Simulation summary

Compound & Symmetry & Functional & Remark & E_form [eV per atom] \\
\hline
Nb2SiSb3 & P-4m2, no. 115 & HSE06 & doubtful: it includes the strain energy of another functional's geometry & -0.3 \\
NbTaC2 & P4mm & optB88-vdW & doubtful: it includes the strain energy of another functional's geometry & -0.7 \\
Mg3PdZn2 & P4/mmm, no. 123 & r2SCAN & - & -0.3 \\
Ti3Ru3C2N4 & P3m1, no. 156 & r2SCAN & - & -0.6 \\
Ba2FeO3 & Immm, no. 71 & optB86b-vdW & doubtful: it includes the strain energy of another functional's geometry & -2.4 \\
HgHfI6 & R-3, no. 148 & SevenNet-0+D3(BJ) (machine-learned potential) & - & -1.0 \\
RbAgSc2S4 & P-6m2, no. 187 & RPA@r2SCAN & - & -1.8 \\
Co3PdN & Pm-3m & r2SCAN & - & 0.0 \\
Rb2ThCl4IBr & Cm & r2SCAN+rVV10+SOC & - & -2.3 \\
ordered GaAs0.25Sb0.75 & R3m, no. 160 & r2SCAN & - & -0.3 \\
Ga4AlN5 & I-4m2 & HSE06 & - & -0.7 \\
Ra2SrSeS2 & C2/c, no. 15 & PET-MAD-S 1.6+D3(BJ) (machine-learned potential) & - & -2.3 \\
Ti2In & P63/mmc & AM05 & - & -0.2 \\
Ra2MgCaSe4 & P2/m, no. 10 & r2SCAN+D3(BJ) & - & -2.0 \\
MgThBr6 & C2/m, no. 12 & r2SCAN+rVV10 & doubtful: it includes the strain energy of another functional's geometry & -2.0 \\
GeSi2 & I41/amd, no. 141 & r2SCAN & - & 0.0 \\
CoPdNi2 & R3m, no. 160 & PET-OMat-S (machine-learned potential) & - & 0.0 \\
Sr4TiSnO8 & C2/m, no. 12 & SevenNet-0 (machine-learned potential) & - & -2.8 \\
AgBi2PO6 & P2/m, no. 10 & HSE06 & - & -0.4 \\
CaCd4Se4Te & Cm, no. 8 & optB88-vdW & - & -0.8 \\
CaGaN & P4/mmm, no. 123 & RPA@r2SCAN & - & -0.4 \\
Li2InAlS2Se2 & C2, no. 5 & PET-OMat-S (machine-learned potential) & - & -1.1 \\
Pt2AuAl & P4/mmm, no. 123 & HSE06 & - & -0.7 \\
ordered AlP0.2Sb0.8 & I-4, no. 82 & vdW-DF-cx & - & -0.2 \\